First-principles data

K3Ca2UTe6 (space group C2/m) / r2SCAN+rVV10 / VBM-referenced center of mass of the occupied Te 5s partial DOS -9.51 eV / Te 5p orbital occupancy per atom 4.9 / VBM-referenced center of mass of the occupied Te 5p partial DOS -1.06 eV